1. rhodium phosphide Rh<sub>2</sub>P (space group Fm-3m): r²SCAN mass per unit volume 9.42 g/cm³, energy above the lowest-energy combination of other phases -213 meV atom⁻¹, cohesive energy of the solid 5.59 eV per atom, DOS at E<sub>F</sub> 0.30 per eV per atom; vs experiment: density 9.367 g/cm³ (x-ray)
2. chromium silicide CrSi<sub>2</sub> (space group I4/mmm): r²SCAN mass per unit volume 5.16 g/cm³, energy above the lowest-energy combination of other phases -120 meV atom⁻¹, cohesive energy of the solid 4.53 eV per atom, DOS at E<sub>F</sub> 0.05 per eV per atom; vs experiment: CrSi2 (C40, P6222): density 4.91 g/cm³